Calculations on Hg6S2Te3Se (P1) with CAM-B3LYP (remark: doubtful: it includes the strain energy of another functional's geometry) yield an energy of mixing from Hg3SSe2 and Hg3STe2 in the Cmc21 structure of -13.44 meV/atom.